First-principles data

formula  symmetry  system  theory  distance between the indium and rhodium atoms in the most energetically favorable arrangement found [Å]
Cu  #225  In_Cu–Rh_Cu defect pair, supercell size: 108 sites  r²SCAN  2.63
Ag  #225  In_Ag–Rh_Ag defect pair, supercell size: 108 sites  r²SCAN  2.74